Formula  Space group  Case  Method  Result
RbSnH  P21/m  on the lattice of KSnH  PBEsol  lowest ω$_{opt}$(Γ) (< 0 if imaginary) 65.10 cm-1
ScAgS$_{2}$  P$\bar{4}$2$_{1}$m  -  PET-MAD-S 1.6 (machine-learned potential)  C44 37.73 GPa; max. Γ phonon freq. (computed cell) 309.2 cm-1; ν (Hill average) 0.281; aggregate compressional wave velocity V$_{P}$ 5.060 km/s; polycrystalline shear wave velocity 2.791 km/s; θ$_{D}$ from elastic constants 344.8 K